Compound  Symmetry  System  Theory  Result
alpha-alumina  No. 167  Tc_{Al} defect, charge -1, spin 1/2, about C3 symmetry, nucleus: Al with 6 O at 1.81 to 1.99 Å, 3.52 Å from the atom with the most spin, mean of 3 alike  HSE06  ²⁷Al quadrupolar coupling constant -4.49 MHz; η 0.54; net unpaired spin inside the atomic Voronoi polyhedron 0.000 electrons
aluminum nitride  -  (O_{N}–Li_{Al}) defect complex, charge 0, spin 1/2, about Cs symmetry, nucleus: Al with 4 N at 1.87 to 1.89 Å, 1.89 Å from the atom with the most spin  HSE06  ²⁷Al quadrupolar coupling constant 3.78 MHz; η 0.16; net unpaired spin inside the atomic Voronoi polyhedron 0.000 electrons; local s-channel spin population (PAW-sphere projection) -0.003 electrons; p-projected spin magnetization within the atom's PAW sphere -0.005 electrons; d-projected spin magnetization within the atom's PAW sphere 0.005 electrons